Relaxed structures from a DFT study of these cases:
- a 2-atom Sb cluster on bare RuO2(110)
- a single Sb adatom on bare RuO2(110)
- a 3-atom Sb cluster on bare RuO2(110)
- a 4-atom Sb cluster on bare RuO2(110)
- a 5-atom Sb cluster on bare RuO2(110)
- a 6-atom Sb cluster on bare RuO2(110)

They can include metastable forms and reference structures, such as a clean host or a free molecule. Learned potentials proposed many of the starting structures, and made any amorphous part.

A slab (O72Ru36Sb3, net moment 4.4 μB), relaxed in RPBE with the first 36 atoms held:
111
Lattice="11.253 0 0 -4.1649 10.4539 0 0 0 27.3" pbc="T T F"
O 0 0 2
O 8.684 1.742 2
O 6.114 3.484 2
O 3.544 5.227 2
O 0.975 6.969 2
O -1.595 8.711 2
O 2.367 0.725 3.229
Ru 4.342 0.871 3.229
Ru 9.968 0.871 3.229
O 6.316 1.017 3.229
O -0.202 2.467 3.229
Ru 1.772 2.613 3.229
Ru 7.399 2.613 3.229
O 3.747 2.759 3.229
O 8.481 4.21 3.229
Ru -0.797 4.356 3.229
Ru 4.829 4.356 3.229
O 1.177 4.502 3.229
O 5.912 5.952 3.229
Ru 2.259 6.098 3.229
Ru 7.886 6.098 3.229
O -1.393 6.244 3.229
O 3.342 7.694 3.229
Ru -0.31 7.84 3.229
Ru 5.316 7.84 3.229
O 7.291 7.986 3.229
O 0.772 9.437 3.229
Ru -2.88 9.582 3.229
Ru 2.747 9.582 3.229
O 4.721 9.728 3.229
O 0 0 4.457
O 8.684 1.742 4.457
O 6.114 3.484 4.457
O 3.544 5.227 4.457
O 0.975 6.969 4.457
O -1.595 8.711 4.457
O 4.341 0.865 5.144
O 1.768 2.611 5.144
O -0.808 4.354 5.151
O 7.872 6.094 5.163
O 5.316 7.825 5.164
O 2.751 9.57 5.151
O 1.965 0.137 6.441
O 6.716 1.595 6.432
Ru 3.054 1.737 6.393
O -0.599 1.88 6.44
O 4.142 3.338 6.428
Ru 0.484 3.488 6.386
O 1.57 5.085 6.43
Ru 9.148 5.234 6.416
O -1.008 6.827 6.432
Ru 6.597 6.964 6.441
O 7.68 8.562 6.431
Ru 4.044 8.69 6.42
O 0.373 8.849 6.437
O 5.118 10.299 6.428
Ru 1.465 10.451 6.385
Ru 8.687 1.731 6.469
Ru 6.113 3.478 6.46
O 8.082 3.619 6.456
Ru 3.543 5.22 6.464
O 5.515 5.365 6.458
Ru 0.966 6.965 6.466
O 2.944 7.101 6.459
Ru -1.601 8.707 6.457
Ru 7.082 10.446 6.452
O 1.782 2.62 7.649
O 2.751 9.584 7.646
O 4.341 0.877 7.653
O -0.798 4.36 7.653
O 7.896 6.121 7.699
O 5.318 7.846 7.72
O 6.109 3.45 8.422
O 3.519 5.195 8.429
O 0.916 6.944 8.435
O -1.596 8.682 8.42
O 7.064 10.42 8.406
O 8.684 1.682 8.455
Ru 1.77 2.611 9.546
Ru 2.707 9.569 9.537
O 2.386 0.761 9.639
Ru 4.337 0.862 9.556
Ru -0.791 4.303 9.553
O -0.178 2.43 9.725
Ru 7.419 2.577 9.73
O 3.741 2.735 9.744
O 8.508 4.16 9.659
Ru 4.83 4.334 9.673
O 1.168 4.471 9.743
O 5.897 5.92 9.658
Ru 7.877 6.013 9.747
Ru 2.211 6.1 9.707
O 3.274 7.697 9.673
O 0.752 9.445 9.728
Ru -2.827 9.644 9.677
Ru 9.964 0.807 9.768
O 6.286 0.995 9.76
O -1.426 6.152 9.841
Ru -0.355 7.81 9.804
Ru 5.245 7.796 9.79
O 4.648 9.684 9.798
O 7.308 7.976 9.886
O 8.698 1.714 10.851
O 0.936 6.959 10.885
O -1.603 8.727 10.932
O 3.578 5.27 11.038
O 6.186 3.581 11.062
O 7.068 10.365 11.155
Sb 6.933 8.452 11.913
Sb 7.072 5.032 12.268
Sb 4.51 6.569 12.312

A slab (O72Ru36Sb3, net moment 8.9 μB), relaxed in r2SCAN+rVV10 with the first 36 atoms held:
111
Lattice="11.253 0 0 -4.1649 10.4539 0 0 0 27.3" pbc="T T F"
O 0 0 2
O 8.684 1.742 2
O 6.114 3.484 2
O 3.544 5.227 2
O 0.975 6.969 2
O -1.595 8.711 2
O 2.367 0.725 3.229
Ru 4.342 0.871 3.229
Ru 9.968 0.871 3.229
O 6.316 1.017 3.229
O -0.202 2.467 3.229
Ru 1.772 2.613 3.229
Ru 7.399 2.613 3.229
O 3.747 2.759 3.229
O 8.481 4.21 3.229
Ru -0.797 4.356 3.229
Ru 4.829 4.356 3.229
O 1.177 4.502 3.229
O 5.912 5.952 3.229
Ru 2.259 6.098 3.229
Ru 7.886 6.098 3.229
O -1.393 6.244 3.229
O 3.342 7.694 3.229
Ru -0.31 7.84 3.229
Ru 5.316 7.84 3.229
O 7.291 7.986 3.229
O 0.772 9.437 3.229
Ru -2.88 9.582 3.229
Ru 2.747 9.582 3.229
O 4.721 9.728 3.229
O 0 0 4.457
O 8.684 1.742 4.457
O 6.114 3.484 4.457
O 3.544 5.227 4.457
O 0.975 6.969 4.457
O -1.595 8.711 4.457
O 4.336 0.858 5.102
O 1.763 2.6 5.106
O -0.806 4.342 5.106
O 7.876 6.088 5.102
O 5.31 7.833 5.101
O 2.743 9.574 5.101
Ru 3.045 1.738 6.331
Ru 0.48 3.474 6.341
Ru 9.171 5.214 6.331
Ru 6.596 6.966 6.324
Ru 4.027 8.704 6.328
Ru 1.461 10.448 6.324
O 1.971 0.135 6.4
O 6.701 1.591 6.37
Ru 8.677 1.732 6.416
O -0.601 1.879 6.395
O 4.13 3.332 6.361
Ru 6.103 3.477 6.415
O 8.08 3.622 6.4
O 1.563 5.071 6.36
Ru 3.534 5.218 6.417
O 5.51 5.368 6.392
O -1.002 6.812 6.361
Ru 0.97 6.956 6.417
O 2.944 7.107 6.388
O 7.682 8.556 6.37
Ru -1.597 8.698 6.415
O 0.378 8.848 6.392
O 5.107 10.298 6.37
Ru 7.082 10.444 6.416
O 4.35 0.875 7.557
O 1.794 2.629 7.569
O -0.79 4.381 7.569
O 7.887 6.107 7.557
O 5.313 7.842 7.574
O 2.75 9.579 7.574
O 8.637 1.689 8.338
O 6.047 3.456 8.347
O 3.501 5.189 8.344
O 0.956 6.915 8.344
O -1.596 8.638 8.347
O 7.056 10.391 8.338
Ru 4.342 0.837 9.409
O -0.23 2.425 9.367
Ru 7.855 6.085 9.409
Ru 5.29 7.819 9.426
Ru 2.736 9.55 9.426
O 2.385 0.677 9.489
Ru 1.742 2.566 9.483
O 8.431 4.208 9.489
Ru -0.829 4.31 9.483
Ru 9.953 0.848 9.56
O 6.308 0.98 9.649
Ru 7.353 2.615 9.598
O 5.89 5.956 9.607
O 3.331 7.679 9.619
O 7.26 7.964 9.649
O 0.784 9.418 9.607
Ru -2.861 9.54 9.598
O 3.71 2.696 9.667
Ru 4.779 4.334 9.683
O 1.132 4.434 9.665
Ru 2.226 6.048 9.684
O -1.438 6.186 9.667
Ru -0.311 7.785 9.682
O 4.702 9.7 9.693
O 6.079 3.512 10.761
O 3.506 5.201 10.819
O 0.966 6.923 10.819
O -1.556 8.689 10.76
O 0.103 0.132 10.87
O 8.769 1.886 10.87
Sb 0.99 1.597 12.043
Sb 9.802 3.252 12.043
Sb -0.664 1.786 14.212

A slab (O72Ru36Sb3, net moment 6.9 μB), relaxed in RPBE with the first 36 atoms held:
111
Lattice="11.253 0 0 -4.1649 10.4539 0 0 0 27.3" pbc="T T F"
O 0 0 2
O 8.684 1.742 2
O 6.114 3.484 2
O 3.544 5.227 2
O 0.975 6.969 2
O -1.595 8.711 2
O 2.367 0.725 3.229
Ru 4.342 0.871 3.229
Ru 9.968 0.871 3.229
O 6.316 1.017 3.229
O -0.202 2.467 3.229
Ru 1.772 2.613 3.229
Ru 7.399 2.613 3.229
O 3.747 2.759 3.229
O 8.481 4.21 3.229
Ru -0.797 4.356 3.229
Ru 4.829 4.356 3.229
O 1.177 4.502 3.229
O 5.912 5.952 3.229
Ru 2.259 6.098 3.229
Ru 7.886 6.098 3.229
O -1.393 6.244 3.229
O 3.342 7.694 3.229
Ru -0.31 7.84 3.229
Ru 5.316 7.84 3.229
O 7.291 7.986 3.229
O 0.772 9.437 3.229
Ru -2.88 9.582 3.229
Ru 2.747 9.582 3.229
O 4.721 9.728 3.229
O 0 0 4.457
O 8.684 1.742 4.457
O 6.114 3.484 4.457
O 3.544 5.227 4.457
O 0.975 6.969 4.457
O -1.595 8.711 4.457
O 4.336 0.86 5.148
O 7.878 6.088 5.148
O 5.309 7.832 5.145
O 2.742 9.573 5.145
O 1.764 2.604 5.151
O -0.803 4.345 5.151
O 6.71 1.595 6.427
Ru 3.048 1.74 6.396
O 4.138 3.339 6.425
Ru 0.485 3.48 6.405
O 1.569 5.08 6.427
Ru 9.173 5.218 6.396
O -0.998 6.822 6.426
Ru 6.596 6.966 6.389
O 7.683 8.566 6.427
Ru 4.028 8.706 6.393
O 5.113 10.306 6.426
Ru 1.461 10.447 6.389
O 1.966 0.134 6.46
Ru 8.68 1.736 6.468
O -0.6 1.88 6.454
Ru 6.106 3.476 6.474
O 8.081 3.618 6.46
Ru 3.537 5.22 6.474
O 5.509 5.359 6.458
Ru 0.971 6.96 6.475
O 2.941 7.103 6.453
Ru -1.6 8.701 6.474
O 0.37 8.843 6.458
Ru 7.084 10.448 6.468
O 4.351 0.875 7.644
O 7.887 6.108 7.644
O 1.791 2.63 7.66
O -0.789 4.379 7.66
O 5.313 7.845 7.661
O 2.753 9.581 7.661
O 8.644 1.694 8.432
O 6.059 3.439 8.447
O 3.507 5.185 8.44
O 0.95 6.919 8.44
O -1.617 8.643 8.447
O 7.058 10.399 8.432
Ru 4.337 0.832 9.538
O -0.232 2.422 9.536
Ru 7.851 6.079 9.538
O 2.377 0.69 9.618
Ru 1.737 2.564 9.623
O 8.445 4.206 9.618
Ru -0.83 4.304 9.624
Ru 5.284 7.815 9.554
Ru 2.736 9.543 9.554
Ru 9.954 0.85 9.712
Ru 7.376 2.596 9.745
O 5.896 5.95 9.694
O 3.331 7.678 9.729
O 0.776 9.421 9.694
Ru -2.887 9.556 9.745
O 6.306 0.96 9.768
O 3.713 2.686 9.786
Ru 4.787 4.324 9.787
O 1.13 4.432 9.8
Ru 2.224 6.045 9.817
O -1.448 6.185 9.786
Ru -0.323 7.789 9.787
O 7.242 7.956 9.768
O 4.7 9.697 9.791
O 6.11 3.487 10.865
O 3.522 5.208 10.942
O 0.966 6.941 10.943
O -1.591 8.709 10.865
O 0.077 0.11 11.072
O 8.757 1.854 11.072
Sb 1.008 1.616 12.276
Sb 9.812 3.276 12.276
Sb -0.622 1.849 14.511

A slab (O72Ru36Sb4, net moment 2.1 μB), relaxed in PBEsol with the first 36 atoms held:
112
Lattice="11.253 0 0 -4.1649 10.4539 0 0 0 27.3" pbc="T T F"
O 0 0 2
O 8.684 1.742 2
O 6.114 3.484 2
O 3.544 5.227 2
O 0.975 6.969 2
O -1.595 8.711 2
O 2.367 0.725 3.229
Ru 4.342 0.871 3.229
Ru 9.968 0.871 3.229
O 6.316 1.017 3.229
O -0.202 2.467 3.229
Ru 1.772 2.613 3.229
Ru 7.399 2.613 3.229
O 3.747 2.759 3.229
O 8.481 4.21 3.229
Ru -0.797 4.356 3.229
Ru 4.829 4.356 3.229
O 1.177 4.502 3.229
O 5.912 5.952 3.229
Ru 2.259 6.098 3.229
Ru 7.886 6.098 3.229
O -1.393 6.244 3.229
O 3.342 7.694 3.229
Ru -0.31 7.84 3.229
Ru 5.316 7.84 3.229
O 7.291 7.986 3.229
O 0.772 9.437 3.229
Ru -2.88 9.582 3.229
Ru 2.747 9.582 3.229
O 4.721 9.728 3.229
O 0 0 4.457
O 8.684 1.742 4.457
O 6.114 3.484 4.457
O 3.544 5.227 4.457
O 0.975 6.969 4.457
O -1.595 8.711 4.457
O 4.34 0.882 5.125
O 1.784 2.616 5.124
O -0.789 4.358 5.112
O 7.887 6.1 5.108
O 5.318 7.842 5.108
O 2.746 9.592 5.112
Ru 5.622 0.017 6.334
Ru 0.506 3.487 6.334
Ru 9.169 5.224 6.313
Ru 6.604 6.973 6.318
Ru 4.03 8.709 6.313
Ru 0 0.004 6.384
O 1.971 0.14 6.37
O 6.72 1.612 6.389
Ru 3.056 1.741 6.355
Ru 8.693 1.745 6.389
O -0.589 1.884 6.358
O 4.144 3.345 6.387
Ru 6.114 3.489 6.394
O 8.084 3.622 6.367
O 1.581 5.097 6.387
Ru 3.549 5.229 6.394
O 5.516 5.368 6.362
O -0.992 6.831 6.364
Ru 0.974 6.979 6.389
O 2.943 7.108 6.367
O 7.691 8.577 6.37
Ru -1.591 8.713 6.384
O 0.374 8.861 6.359
O 5.118 10.318 6.363
O -0.802 4.35 7.525
O 7.88 6.095 7.536
O 5.316 7.834 7.536
O 2.743 9.576 7.526
O 4.354 0.866 7.576
O 1.763 2.622 7.576
O 11.232 0.017 8.294
O 8.746 1.753 8.314
O 6.135 3.51 8.323
O 3.561 5.256 8.323
O 0.961 7.032 8.313
O -1.571 8.698 8.295
O 2.356 0.708 9.413
Ru -0.8 4.383 9.392
Ru 7.881 6.106 9.402
Ru 5.326 7.839 9.402
Ru 2.773 9.59 9.392
O 6.356 1.008 9.472
Ru 7.448 2.612 9.537
O 3.761 2.779 9.498
O 1.154 4.535 9.472
Ru 2.241 6.143 9.537
O 7.279 7.969 9.524
Ru -2.892 9.566 9.534
Ru 4.351 0.897 9.556
Ru 10.016 0.883 9.614
O -0.177 2.533 9.609
Ru 1.793 2.632 9.556
O 8.496 4.244 9.554
Ru 4.825 4.35 9.559
O 5.916 5.958 9.599
O -1.416 6.241 9.556
O 3.368 7.72 9.554
Ru -0.317 7.889 9.614
O 0.824 9.484 9.61
O 4.727 9.706 9.556
O 0.052 0.03 10.722
O 8.712 1.744 10.655
O 0.966 6.996 10.656
O -1.587 8.77 10.721
O 6.073 3.358 10.84
O 3.442 5.142 10.84
Sb 2.587 1.049 11.893
Sb 5.565 1.743 11.984
Sb 2.13 4.073 11.983
Sb 3.777 2.805 13.897

A slab (O72Ru36Sb4, net moment 2 μB), relaxed in PBEsol with the first 36 atoms held:
112
Lattice="11.253 0 0 -4.1649 10.4539 0 0 0 27.3" pbc="T T F"
O 0 0 2
O 8.684 1.742 2
O 6.114 3.484 2
O 3.544 5.227 2
O 0.975 6.969 2
O -1.595 8.711 2
O 2.367 0.725 3.229
Ru 4.342 0.871 3.229
Ru 9.968 0.871 3.229
O 6.316 1.017 3.229
O -0.202 2.467 3.229
Ru 1.772 2.613 3.229
Ru 7.399 2.613 3.229
O 3.747 2.759 3.229
O 8.481 4.21 3.229
Ru -0.797 4.356 3.229
Ru 4.829 4.356 3.229
O 1.177 4.502 3.229
O 5.912 5.952 3.229
Ru 2.259 6.098 3.229
Ru 7.886 6.098 3.229
O -1.393 6.244 3.229
O 3.342 7.694 3.229
Ru -0.31 7.84 3.229
Ru 5.316 7.84 3.229
O 7.291 7.986 3.229
O 0.772 9.437 3.229
Ru -2.88 9.582 3.229
Ru 2.747 9.582 3.229
O 4.721 9.728 3.229
O 0 0 4.457
O 8.684 1.742 4.457
O 6.114 3.484 4.457
O 3.544 5.227 4.457
O 0.975 6.969 4.457
O -1.595 8.711 4.457
O 4.344 0.869 5.108
O 1.77 2.615 5.108
O -0.81 4.364 5.118
O 7.874 6.106 5.138
O 5.328 7.832 5.138
O 2.76 9.573 5.118
Ru 3.057 1.742 6.317
Ru 0.483 3.488 6.316
Ru 1.466 10.451 6.316
O 1.97 0.138 6.362
O 6.716 1.604 6.363
Ru 8.684 1.742 6.385
O -0.602 1.88 6.363
O 4.144 3.346 6.362
Ru 6.113 3.486 6.381
O 8.079 3.628 6.373
O 1.575 5.09 6.363
Ru 3.546 5.227 6.381
Ru 9.15 5.241 6.355
O 5.517 5.37 6.381
O -1.001 6.833 6.373
Ru 0.975 6.969 6.385
Ru 6.601 6.969 6.391
O 2.95 7.105 6.373
O 7.686 8.569 6.381
Ru -1.597 8.711 6.381
Ru 4.053 8.697 6.355
O 0.375 8.848 6.363
O 5.124 10.31 6.373
Ru -4.164 10.452 6.381
O 4.339 0.873 7.529
O 1.775 2.612 7.529
O -0.8 4.357 7.534
O 2.75 9.581 7.534
O 7.888 6.097 7.625
O 5.315 7.841 7.625
O 11.244 0.008 8.294
O 8.684 1.742 8.314
O 6.123 3.477 8.294
O 3.534 5.232 8.293
O 0.975 6.969 8.314
O -1.584 8.707 8.293
Ru 4.333 0.878 9.399
Ru 1.782 2.607 9.4
Ru -0.784 4.347 9.403
Ru 2.734 9.591 9.402
O 2.371 0.729 9.526
Ru 9.952 0.882 9.545
O 6.291 1.004 9.536
O -0.176 2.481 9.535
Ru 7.415 2.602 9.545
O 3.744 2.755 9.526
Ru 4.822 4.345 9.484
O 1.174 4.473 9.535
Ru 2.243 6.108 9.544
Ru -0.294 7.83 9.544
O 0.775 9.465 9.535
Ru -2.873 9.593 9.484
O 8.525 4.208 9.596
O 5.897 5.932 9.565
O -1.374 6.204 9.596
O 3.323 7.734 9.593
O 7.305 8.007 9.564
O 4.677 9.731 9.595
Ru 7.882 6.101 9.7
Ru 5.32 7.838 9.7
O 8.684 1.743 10.641
O 0.975 6.969 10.64
O 6.126 3.523 10.811
O 3.575 5.251 10.81
O -1.625 8.687 10.809
O 7.076 10.416 10.811
Sb 6.957 4.887 12.05
Sb 4.529 6.533 12.048
Sb -2.58 7.404 12.047
Sb 6.245 9.05 12.048

A slab (O72Ru36Sb4, net moment 3.1 μB), relaxed in PBEsol with the first 36 atoms held:
112
Lattice="11.253 0 0 -4.1649 10.4539 0 0 0 27.3" pbc="T T F"
O 0 0 2
O 8.684 1.742 2
O 6.114 3.484 2
O 3.544 5.227 2
O 0.975 6.969 2
O -1.595 8.711 2
O 2.367 0.725 3.229
Ru 4.342 0.871 3.229
Ru 9.968 0.871 3.229
O 6.316 1.017 3.229
O -0.202 2.467 3.229
Ru 1.772 2.613 3.229
Ru 7.399 2.613 3.229
O 3.747 2.759 3.229
O 8.481 4.21 3.229
Ru -0.797 4.356 3.229
Ru 4.829 4.356 3.229
O 1.177 4.502 3.229
O 5.912 5.952 3.229
Ru 2.259 6.098 3.229
Ru 7.886 6.098 3.229
O -1.393 6.244 3.229
O 3.342 7.694 3.229
Ru -0.31 7.84 3.229
Ru 5.316 7.84 3.229
O 7.291 7.986 3.229
O 0.772 9.437 3.229
Ru -2.88 9.582 3.229
Ru 2.747 9.582 3.229
O 4.721 9.728 3.229
O 0 0 4.457
O 8.684 1.742 4.457
O 6.114 3.484 4.457
O 3.544 5.227 4.457
O 0.975 6.969 4.457
O -1.595 8.711 4.457
O 4.34 0.881 5.123
O 1.783 2.615 5.123
O -0.789 4.357 5.112
O 7.887 6.1 5.107
O 5.317 7.842 5.107
O 2.746 9.59 5.112
Ru 5.623 0.016 6.331
Ru 0.505 3.487 6.331
Ru 9.168 5.223 6.311
Ru 6.603 6.973 6.316
Ru 4.03 8.707 6.312
Ru -0.001 0.004 6.386
O 1.971 0.139 6.369
O 6.718 1.612 6.386
Ru 3.056 1.74 6.351
Ru 8.692 1.744 6.392
O -0.59 1.883 6.356
O 4.144 3.345 6.387
Ru 6.114 3.488 6.398
O 8.083 3.622 6.368
O 1.581 5.095 6.386
Ru 3.548 5.228 6.4
O 5.515 5.367 6.364
O -0.992 6.83 6.364
Ru 0.973 6.978 6.391
O 2.943 7.107 6.368
O 7.692 8.577 6.371
Ru -1.591 8.712 6.386
O 0.373 8.86 6.355
O 5.118 10.318 6.365
O -0.803 4.35 7.522
O 7.879 6.096 7.533
O 5.317 7.833 7.533
O 2.744 9.575 7.522
O 4.354 0.865 7.572
O 1.763 2.622 7.572
O 11.231 0.019 8.296
O 8.749 1.752 8.314
O 6.136 3.512 8.324
O 3.562 5.257 8.328
O 0.962 7.031 8.312
O -1.571 8.699 8.296
O 2.358 0.71 9.415
Ru -0.8 4.384 9.389
Ru 7.882 6.11 9.399
Ru 5.329 7.84 9.4
Ru 2.775 9.591 9.389
O 6.36 1.009 9.467
Ru 7.448 2.614 9.536
O 3.761 2.78 9.492
O 8.496 4.245 9.55
O 1.154 4.538 9.467
Ru 2.239 6.146 9.537
O 7.283 7.974 9.518
Ru -2.889 9.569 9.531
Ru 4.355 0.898 9.551
Ru 10.018 0.884 9.621
O -0.177 2.537 9.611
Ru 1.794 2.636 9.551
Ru 4.827 4.349 9.56
O 5.917 5.958 9.591
O -1.416 6.242 9.552
O 3.368 7.721 9.55
Ru -0.314 7.889 9.616
O 0.828 9.485 9.607
O 4.729 9.705 9.557
O 0.055 0.033 10.721
O 8.717 1.748 10.654
O 0.965 7.001 10.661
O -1.584 8.772 10.718
O 6.074 3.357 10.837
O 3.442 5.142 10.832
Sb 2.583 1.043 11.884
Sb 5.563 1.743 11.982
Sb 2.133 4.071 11.981
Sb 3.776 2.802 13.893

A slab (O72Ru36Sb4, net moment 2.5 μB), relaxed in PBEsol with the first 36 atoms held:
112
Lattice="11.253 0 0 -4.1649 10.4539 0 0 0 27.3" pbc="T T F"
O 0 0 2
O 8.684 1.742 2
O 6.114 3.484 2
O 3.544 5.227 2
O 0.975 6.969 2
O -1.595 8.711 2
O 2.367 0.725 3.229
Ru 4.342 0.871 3.229
Ru 9.968 0.871 3.229
O 6.316 1.017 3.229
O -0.202 2.467 3.229
Ru 1.772 2.613 3.229
Ru 7.399 2.613 3.229
O 3.747 2.759 3.229
O 8.481 4.21 3.229
Ru -0.797 4.356 3.229
Ru 4.829 4.356 3.229
O 1.177 4.502 3.229
O 5.912 5.952 3.229
Ru 2.259 6.098 3.229
Ru 7.886 6.098 3.229
O -1.393 6.244 3.229
O 3.342 7.694 3.229
Ru -0.31 7.84 3.229
Ru 5.316 7.84 3.229
O 7.291 7.986 3.229
O 0.772 9.437 3.229
Ru -2.88 9.582 3.229
Ru 2.747 9.582 3.229
O 4.721 9.728 3.229
O 0 0 4.457
O 8.684 1.742 4.457
O 6.114 3.484 4.457
O 3.544 5.227 4.457
O 0.975 6.969 4.457
O -1.595 8.711 4.457
O 4.331 0.85 5.11
O 1.757 2.595 5.11
O -0.812 4.337 5.111
O 7.878 6.089 5.109
O 5.309 7.83 5.108
O 2.742 9.569 5.109
Ru 3.05 1.723 6.318
O 4.134 3.333 6.348
Ru 0.477 3.473 6.329
Ru 9.169 5.208 6.32
Ru 6.595 6.966 6.315
Ru 4.029 8.703 6.315
Ru 1.445 10.45 6.32
O 1.963 0.125 6.39
O 6.705 1.596 6.357
Ru 8.674 1.731 6.394
O -0.608 1.87 6.394
Ru 6.1 3.472 6.397
O 8.072 3.609 6.389
O 1.568 5.075 6.355
Ru 3.535 5.212 6.395
O 5.506 5.353 6.385
O -0.997 6.816 6.355
Ru 0.969 6.951 6.4
O 2.936 7.094 6.387
O 7.684 8.566 6.363
Ru -1.599 8.695 6.391
O 0.367 8.836 6.387
O 5.112 10.307 6.36
Ru 7.08 10.445 6.407
O 4.369 0.896 7.536
O 1.781 2.635 7.52
O -0.788 4.373 7.542
O 7.89 6.11 7.519
O 5.323 7.849 7.543
O 2.751 9.589 7.523
O 8.639 1.701 8.319
O 6.033 3.439 8.323
O 3.509 5.175 8.313
O 0.964 6.885 8.329
O -1.606 8.637 8.311
O 7.043 10.413 8.343
O 2.367 0.688 9.383
O 8.432 4.216 9.419
Ru 7.848 6.084 9.382
Ru 5.305 7.828 9.411
Ru 2.756 9.546 9.385
Ru 4.335 0.833 9.531
O -0.227 2.473 9.476
Ru 1.757 2.598 9.464
Ru -0.819 4.345 9.515
O 5.903 5.963 9.535
O 3.357 7.689 9.526
O 0.808 9.396 9.476
Ru -2.874 9.559 9.519
O 6.306 0.947 9.639
Ru 9.952 0.899 9.569
Ru 7.353 2.593 9.552
Ru 4.777 4.332 9.625
Ru 2.268 6.047 9.631
O -1.451 6.215 9.611
Ru -0.298 7.789 9.562
O 7.276 7.965 9.602
O 4.711 9.716 9.621
O 3.71 2.693 9.665
O 1.131 4.441 9.696
O 6.097 3.479 10.645
O 0.995 6.961 10.656
O 0.123 0.13 10.812
O 3.561 5.244 10.773
O -1.486 8.839 10.833
O 8.748 1.933 10.867
Sb 1.341 1.475 11.814
Sb 9.336 3.606 11.935
Sb -0.49 10.242 11.931
Sb -0.036 2.746 13.754

A slab (O72Ru36Sb4, net moment 10 μB), relaxed in r2SCAN+rVV10 with the first 36 atoms held:
112
Lattice="11.253 0 0 -4.1649 10.4539 0 0 0 27.3" pbc="T T F"
O 0 0 2
O 8.684 1.742 2
O 6.114 3.484 2
O 3.544 5.227 2
O 0.975 6.969 2
O -1.595 8.711 2
O 2.367 0.725 3.229
Ru 4.342 0.871 3.229
Ru 9.968 0.871 3.229
O 6.316 1.017 3.229
O -0.202 2.467 3.229
Ru 1.772 2.613 3.229
Ru 7.399 2.613 3.229
O 3.747 2.759 3.229
O 8.481 4.21 3.229
Ru -0.797 4.356 3.229
Ru 4.829 4.356 3.229
O 1.177 4.502 3.229
O 5.912 5.952 3.229
Ru 2.259 6.098 3.229
Ru 7.886 6.098 3.229
O -1.393 6.244 3.229
O 3.342 7.694 3.229
Ru -0.31 7.84 3.229
Ru 5.316 7.84 3.229
O 7.291 7.986 3.229
O 0.772 9.437 3.229
Ru -2.88 9.582 3.229
Ru 2.747 9.582 3.229
O 4.721 9.728 3.229
O 0 0 4.457
O 8.684 1.742 4.457
O 6.114 3.484 4.457
O 3.544 5.227 4.457
O 0.975 6.969 4.457
O -1.595 8.711 4.457
O 4.347 0.867 5.098
O 1.767 2.617 5.098
O -0.814 4.367 5.108
O 7.873 6.107 5.128
O 5.329 7.831 5.128
O 2.764 9.571 5.108
Ru 3.057 1.742 6.321
Ru 0.478 3.49 6.323
Ru 1.471 10.448 6.323
Ru 0.002 0 6.398
O 1.977 0.149 6.367
O 6.711 1.593 6.375
Ru 8.684 1.742 6.401
O -0.597 1.891 6.375
O 4.137 3.335 6.367
Ru 6.112 3.484 6.398
O 8.084 3.633 6.387
O 1.567 5.081 6.375
Ru 3.544 5.225 6.398
Ru 9.14 5.247 6.373
O 5.521 5.375 6.396
O -1.004 6.826 6.387
Ru 0.975 6.969 6.401
Ru 6.601 6.969 6.423
O 2.953 7.112 6.386
O 7.682 8.563 6.395
Ru -1.595 8.713 6.397
Ru 4.062 8.691 6.373
O 0.383 8.857 6.375
O 5.118 10.305 6.387
O 4.34 0.872 7.559
O 1.774 2.612 7.559
O -0.807 4.361 7.569
O 2.756 9.576 7.569
O 7.887 6.097 7.671
O 5.315 7.841 7.671
O 0.001 0.009 8.31
O 8.684 1.742 8.346
O 6.113 3.475 8.311
O 3.536 5.222 8.31
O 0.975 6.969 8.344
O -1.586 8.717 8.31
Ru 4.339 0.873 9.41
Ru 1.775 2.611 9.41
Ru -0.791 4.351 9.425
Ru 2.74 9.587 9.426
Ru 4.827 4.353 9.512
Ru -2.879 9.584 9.512
O 2.37 0.728 9.597
Ru 9.953 0.878 9.596
O 6.295 1.013 9.599
O -0.18 2.47 9.599
Ru 7.414 2.605 9.596
O 3.744 2.755 9.597
O 8.519 4.2 9.639
O 1.182 4.479 9.598
O 5.901 5.936 9.597
Ru 2.246 6.109 9.594
O -1.369 6.213 9.632
O 3.318 7.725 9.638
Ru -0.297 7.829 9.594
O 7.301 8 9.595
O 0.767 9.458 9.599
O 4.683 9.737 9.637
Ru 7.887 6.096 9.766
Ru 5.315 7.84 9.768
O 8.684 1.741 10.712
O 0.974 6.968 10.71
O 6.124 3.526 10.871
O 3.577 5.252 10.87
O -1.63 8.684 10.869
O 7.077 10.41 10.871
Sb 6.953 4.868 12.104
Sb 4.511 6.525 12.102
Sb -2.564 7.41 12.1
Sb 6.245 9.066 12.102
